Calculated properties

HSE06 gives Sr on Ga's site in GaAlSb2 (P-4m2) (an ordered alloy) (remark: a further charge may be stable; not checked against measurements) a highest stable charge of 0.00 e and a lowest stable charge of -1 e.
RPBE predicts that a single adatom of Co on Cu(100) with one quarter of its top-layer sites taken by Ag (remark: the same calculation in r2SCAN+rVV10 missed its lab check on metal adatoms; the added element's arrangement is assumed) has an adsorption energy from the free atom (negative if bound) of -2.447 eV.
optB88-vdW//rev-vdW-DF2 gives the dissociation of adsorbed HCOOH into HCOO* and H* on Ru(101̄5) carrying 0.6 p-cymene per nm² (1.69 nm² cell, cymene: p-cymene) (remark: not checked against measurements; an adsorbed state may be short-lived; the search may have missed a lower arrangement of the layer) a reaction energy (each species adsorbed separately) of -1.39 eV.
HSE06-D3(BJ)//r2SCAN+rVV10 predicts that the reaction Hf(acac)* + 3 F* → Hf vacancy + HfF3(acac)(g) at a top Hf atom (originally bonded to 6 F) on amorphous HfOF2 (1.39 nm² cell) (remark: not checked against measurements; one site of one small amorphous model) has a desorption energy of the etch product of 2.91 eV.
r²SCAN predicts that Y at Hf's lattice site in an m-HfO₂(010) stack between TiN(001) electrodes, excess O 7.5 nm⁻² (N = 9.4×10¹³ cm⁻², m-HfO₂ site coordinated to 7 O, 3.1 Å from the electrode's outermost plane at interface 1) (remark: one site in one model) has a number of Bader electrons that the electrode gains from the defect of -0.31, a length of the Y atom's shortest bond, to O of 2.180 Å and a Bader charge of the Y atom of 2.22 e.
PW6B95-D3(BJ)//ωB97X-D3(BJ) predicts that the product complex of the gas-phase protolysis Rh(EtCp)(cod) + HI → Rh(cod)I + EtCpH (singlet; EtCpH: 1-ethylcyclopentadiene, cod: 1,5-cyclooctadiene) (remark: not checked against measurements) has an enthalpy at 298 K relative to the separated reactants of -41.9 kJ/mol.
RPBE//rev-vdW-DF2 predicts that the decomposition of HCl* to Cl* and H* on the (111) surface of NiSi₂, Si-terminated and precovered with 10.4 Si per nm² (A = 1.15 nm²) has an activation barrier from the adsorbed reactant of 0.19 eV, a reverse activation barrier from the separately adsorbed products of 1.85 eV, an energy of the transition state relative to the gas-phase reactant of 0.14 eV and an energy of the transition state less that on the clean surface, both relative to the gas of -0.30 eV.
HSE06 predicts that Cd on Si's site in diamond cubic Si (Fd-3m) (net spin 2 μB at charge 0 and 1 μB at charge -1) (remark: the spin is unsure; the carrier changes its orbital on the way; from an extrapolated curve; such barriers missed their lab check, and real ones can be far lower) has a classical capture barrier from the configuration-coordinate curves (hole capture at charge -1) of 0.42 eV.
spin-polarized r2SCAN+rVV10 on geometries relaxed without spin gives a zero-bias junction of FE Hf₀.₅Zr₀.₅O₂(001) (Pca2_1) with Ti-terminated TiN(111) on both sides (8 cation planes thick, ordered alloy, rock-salt TiN strained to fit the film, abrupt single-domain model, polarization counted from cubic fluorite, with La in place of all the outermost cations and 1/2 O removed for each outermost cation at its top interface, at the bottom electrode) (remark: the same calculation in r2SCAN+rVV10 missed its lab check; sensitive to spin; includes any change in the interface's bonding) a change in the electron barrier on polarization switching (pointing away from the electrode minus toward it) of 0.53 eV.
r2SCAN+rVV10//rev-vdW-DF2 gives the elementary step TaCl₅* → TaCl₄* + Cl* on the Al termination of Al₃Ta(110) at 17.2 nm⁻² H precoverage (A = 1.4 nm²) (remark: the same calculation in rev-vdW-DF2 missed its lab check on clean surfaces' barriers; the surface itself rearranges; the search may have missed a lower arrangement of the layer; may include a further rebuilding of the surface; any barrier to entering the layer is left out) an energy of the transition state relative to the gas-phase reactant of -1.71 eV.
DD-RSH-CAM gives a Be-on-Ga substitution in cubic gallium aluminum phosphide Ga₃AlP₄ (P4̄3m) (alloy with ordered site occupancies) (remark: this method missed its lab check) a highest stable charge of 0.00 e and a lowest stable charge of -1 e.
rev-vdW-DF2//r2SCAN+rVV10 gives the ligand transfer F* + Al(C2H5)3 → C2H5* + AlF(C2H5)2, which hands C2H5 to a top Hf atom (originally bonded to 6 F) on amorphous-phase HfF₄ (cell area 1.39 nm²) (remark: not checked against measurements; one site of one small amorphous model) an energy of the most strongly bound state found (relative to the separated reactants) of -1.53 eV and a reaction energy (from the most strongly bound state found to the separated products) of 1.70 eV.
r²SCAN gives hexagonal cadmium sulfide CdS (P6₃mc) (wurtzite-type, stretched along [101̄0] with transverse and shear stresses relaxed to zero) a lowest phonon frequency (over a small supercell's wavevectors without the translations, negative if imaginary, at 19.4% tensile strain) of 1.04 THz.
PBEsol predicts that the band of the symmetric Hf-O stretch of O bonded to Hf and Zr (mixed with the Zr-O stretch of O bonded to Hf and Zr; antisymmetric Zr-O stretch of O bonded to Hf and three Zr; one mode per cell) at the reacting site after the step O-H* + O-HfCl3* → (O)2HfCl2* + HCl (earlier: HfCl4 binds at O-H and loses Cl as HCl) on hydroxylated m-ZrO₂(1̄11) with 4.5 bridging OH/nm² (simulation cell of 1.3 nm²) (remark: not checked against measurements; the product may have lower forms; rough, from few k-points) has an infrared intensity (per cell, summed over both in-plane directions) of 260 km/mol.
LAK on r2SCAN geometries predicts that an O atom (bonded to 3 Ga; 3.74 Å from the defect) at an O vacancy holding two H (charge 0; as two H on metals; the missing O was bonded to 3 Ga; nearest metals Ga at 1.7 Å, Ga at 1.9 Å, Ga at 2.3 Å, Ga at 3.3 Å and Ga at 3.4 Å) in amorphous gallium zinc oxide with an atomic Ga:Zn ratio of 5:1 (remark: such values missed their lab check; a learned potential made the glass) has a quadrupole coupling C_Q of ¹⁷O of 3.20 MHz.
DD-PBE0 on HSE06 geometries predicts that a Co-on-La substitution in hexagonal La₂O₃ (charge -1, spin 3/2, about C3v symmetry, nucleus: O with 5 La at 2.41 to 2.82 Å, 3.55 Å from the atom with the most spin, mean of 3 alike) has an isotropic ¹⁷O hyperfine coupling a of -0.25 MHz, an axial ¹⁷O hyperfine coupling b (A∥ = a + 2b) of -0.34 MHz, a quadrupole coupling eQVzz/h of ¹⁷O of 1.43 MHz and a net spin on the atom (in its Voronoi cell) of 0.002 electrons.
r²SCAN gives Br diffusing interstitially in cubic intermetallic RuAl (Pm3̄m) (at the energy maximum along the 3D migration pathway, 4 Ru and 4 Al around Br, host Ru pushed off regular sites) a vibrational energy ħω of Br in the fixed host (lower of two modes across the path) of 24 meV and a vibrational energy ħω of Br in the fixed host (higher of two modes across the path) of 39 meV.
r²SCAN predicts that Sb at the Mo(110)/α-Al₂O₃(0001) coincidence interface with Al-terminated α-Al₂O₃ (ground-state solute site, one solute per 0.77 nm² of interface, lattice-matched at 11:4 surface cells with a 7.1° twist, Al₂O₃ strained by 2.4% and -3.9%) (remark: an idealized interface, with no sites tried inside the Al2O3) has a shortest Sb-Mo distance from the solute of 2.79 Å, a shortest Sb-Al distance from the solute of 3.03 Å, a shortest Sb-O distance from the solute of 3.48 Å, a Bader charge of the Sb solute of -0.58 e and a Voronoi volume of the Sb solute of 19.4 Å³.
HSE06 on r2SCAN geometries predicts that an O atom (bonded to 2 Ga and 1 Zn at 1.82 to 1.91 Å) in amorphous oxide with a metal composition of In:Ga:Zn = 1:2:1 (quenched structure 8, no defects) (remark: such values missed their lab check; a learned potential made the glass) has a quadrupole coupling C_Q of ¹⁷O of 6.19 MHz.
r2SCAN on r2SCAN+rVV10 geometries gives the reaction As-As + H2 → As-H + H-As of one molecule with one As-As bond in amorphous phase of As₂Se₃ (single 2.54 Å As–As bond, a low-TS choice, attacked As linked to 2 Se and 1 As, leaving As linked to 2 Se and 1 As at angles of 84° and 99° to the bond) (remark: barely checked against measurements; a learned potential made the glass; other bonds change too; probably about 0.2 eV too low, to judge by coupled cluster on molecules; the gap nearly closes, so one determinant may be unreliable) a transition-state energy (relative to the free gas and the empty glass) of 1.94 eV and an activation barrier (from the molecule's lowest state beside the bond) of 1.88 eV.
r2SCAN molecular dynamics predicts that one impact of a neutral 50 eV Ar atom on Si0.5Ge0.5(100)-(2×1), with one Cl on each dimer atom (incident at 75° from the normal, on a line that passes 1.96 Å from Cl 2.0 Å above the top and 1.78 Å from Cl 1.9 Å above the top, slab at 0 K, depths below the host's highest atom, negative above it) (remark: one trajectory, not a mean) has a distance from the projectile to its nearest atom (at 0.8 fs) of 3.75 Å, a distance from the projectile to its nearest atom (at 5 fs) of 3.58 Å, a distance from the projectile to its nearest atom (at 9.2 fs) of 3.54 Å, a distance from the projectile to its nearest atom (at 13.4 fs) of 3.61 Å, a distance from the projectile to its nearest atom (at 17.6 fs) of 3.66 Å and a distance from the projectile to its nearest atom (at 21.7 fs) of 3.58 Å.
ωB97M-V//r2SCAN+rVV10 gives a neutral As atom on P's site in clean InP(110) (1.47 nm² cell) (remark: r2SCAN+rVV10 missed its lab check) a segregation energy from the sixth atomic layer to the top atomic layer (negative if favourable) of -0.22 eV, a segregation energy from the sixth atomic layer to the second atomic layer (negative if favourable) of -0.01 eV, a segregation energy from the sixth atomic layer to the third atomic layer (negative if favourable) of -0.04 eV and a segregation energy from the sixth atomic layer to the fourth atomic layer (negative if favourable) of 0.00 eV.
HSE06 gives Pd on Hf's site in 1T-HfS2 (P-3m1) (remark: less sure for a partly filled d or f shell; a lower state may be missing) a transition level above valence band (0/-1) of 1.19 eV, a transition level below conduction band (0/-1) of 0.67 eV, a transition level above valence band (-1/-2) of 1.55 eV and a transition level below conduction band (-1/-2) of 0.32 eV.
HSE06 on r2SCAN geometries gives an O atom (bonded to 1 In and 2 Ga; 2.99 Å from the defect) at interstitial H (charge -1; as H on metal; nearest metals Ga at 1.7 Å, Zn at 1.7 Å, Ga at 2.5 Å, In at 3.5 Å and In at 3.6 Å) in amorphous oxide with a metal composition of In:Ga:Zn = 2:3:1 (remark: such values missed their lab check; a learned potential made the glass; usually not the lowest form at this charge; includes a lasting rearrangement of the glass; the sign means little, as η is near 1) a quadrupole coupling C_Q of ¹⁷O of 4.47 MHz.
RPBE//r2SCAN+rVV10 predicts that the reaction O-Ti(OtBu)3* + H2O → O-Ti(OH)(OtBu)2* + tBuOH (co-reactant's ligand exchange; following O-H* + Ti(OtBu)4 → O-Ti(OtBu)3* + tBuOH; the grafted Ti is bonded to one O and one OH of the surface) on hydroxylated anatase TiO₂(001) surface with a terminal OH density of 4.7 nm⁻² (surface supercell of 1.28 nm²) (remark: not checked against measurements) has an adsorption energy before reaction (negative if bound) of -0.45 eV, a reaction energy (from the separated reactants to the separated products) of -0.34 eV, a reaction energy (from the separated reactants to the separated products, at the best site found) of -0.05 eV, a reaction energy (from the separated reactants to the adsorbed products, before desorption) of 0.33 eV and a desorption energy of the gaseous product of -0.68 eV.
a mean-field microkinetic model on r2SCAN+rVV10//rev-vdW-DF2 (worse than guessing on published processes) gives RhCp(CO)2 + HCOOH thermal ALD of Rh on an Rh(100) substrate (doses: 10 Pa for 2 s then 100 Pa for 10 s, with 5 s purges) (remark: this model missed its lab check; the precursor already loosens a ligand as it lands; the model has no sink for the precursor's carbon, so any that stays limits growth; saturation is unsure, as dense layers rebuild the surface; no growth of Rh, with solid C favoured; that may be false, as this functional puts deposition too far uphill; a gap in growth may be false, as a full layer can jam in the model) a net Rh growth per cycle (200 °C) of 0.00 atoms/nm² and a net Rh growth per cycle (300 °C) of 0.015 atoms/nm².
r²SCAN predicts that an unsupported 2.99-nm-thick nanosheet with (101̄0) faces, made of trigonal intermetallic Pt₂Al₃ (P3̄m1) (25 atomic layers, Al-terminated on both sides, T = 300 K, transport along [12̄10], projected onto atomic spheres) has a share of the ballistic conductance (layer 1 from the top, Al) of 1.1 %, a share of the ballistic conductance (layer 2 from the top, Al/Pt) of 4.2 %, a share of the ballistic conductance (layer 3 from the top, Al/Pt) of 4.8 %, a share of the ballistic conductance (layer 4 from the top, Al) of 0.7 %, a share of the ballistic conductance (layer 5 from the top, Al/Pt) of 5.9 % and a share of the ballistic conductance (layer 6 from the top, Al/Pt) of 6.4 %.
B2GP-PLYP-D3(BJ)//ωB97X-D3(BJ) gives the gas-phase dissociative ionization e⁻ + ScH(OiPr)2 → Sc(OiPr)2⁺ + H + 2 e⁻ (remark: not checked against measurements) a thermochemical threshold energy at 0 K of 8.52 eV.
rev-vdW-DF2 gives SiH₃CH₃* → SiH₂CH₃* + H* on Si-terminated C54-TiSi₂(111) with 8.8 Br/nm² preadsorbed (A = 1.36 nm²) (remark: this method missed its lab check on clean surfaces' barriers; the layer has a lower arrangement that the search missed; the surface itself rearranges; the search may have missed a lower arrangement of the layer; may include a further rebuilding of the surface; the layer is metastable; it binds differently on the clean surface; the clean surface's value is doubtful) an energy of the transition state less that on the clean surface, both relative to the gas of 1.10 eV.
PBEsol predicts that wurtzite ZnO doped with Ce (2.08% of cation sites), charge-compensated by cation vacancies (2.08% of cation sites) (unstressed, disorder represented by a single Zn₄₆CeO₄₈ quasirandom cell) (remark: not checked against measurements) has an electromechanical coupling kt² of 7.3 %.
LAK on r2SCAN geometries gives an In atom (bonded to 6 O; to 5 O without the defect; 3.78 Å from the defect) at an O vacancy (charge 0; the missing O was bonded to 3 In; nearest metals In at 1.5 Å, In at 1.9 Å, In at 2.7 Å, In at 2.8 Å and Zn at 2.9 Å) in amorphous indium zinc oxide with an atomic In:Zn ratio of 5:1 (remark: such values missed their lab check, which had only other elements; a learned potential made the glass) a quadrupole coupling C_Q of ¹¹⁵In of 108 MHz.
G0W0@ωB97X-D3(BJ)//ωB97X-D3(BJ) gives gaseous Li(OAc) (name: (acetato)lithium) a binding energy of occupied level 1 (counted from the highest, with levels of like energy grouped) of 10.2 eV.